Simulation summary

When cesium silver bromide (Cs₂AgBr₇) [I4/mmm] is calculated with r2SCAN+rVV10, the ΔEf is -0.94 eV per atom.

We ran r2SCAN+rVV10 on C₃H₅CuN₄S [P2₁/c] and found that its hydrogen 1s occupation number per atom is 0.6, its occupied H 1s band center relative to the valence band maximum is -5.81 eV, its sulfur 3p occupation number per atom is 3.8 and its occupied S 3p band center relative to the valence band maximum is -4.56 eV.